{"compound": "Ba₂Pt₃", "space_group": "#15", "system": "neutral interstitial platinum, supercell of 30 atoms", "method": "HISS", "N(E) within ~0.4 eV of E_F [states/eV per atom]": 0.227}
{"compound": "BaFGaSb", "space_group": "#129", "method": "HSE06", "N(E) within ~0.4 eV of E_F [states/eV per atom]": 0.161}
{"compound": "La₄Pd₃Pt", "space_group": "#25", "system": "neutral palladium-on-platinum antisite, supercell of 32 atoms", "method": "r2SCAN", "N(E) within ~0.4 eV of E_F [states/eV per atom]": 0.750}
{"compound": "WAl5", "space_group": "P6322", "system": "Re substituting for Al (site 3 of 3), 1 in 30", "method": "TM", "N(E) within ~0.4 eV of E_F [states/eV per atom]": 0.284}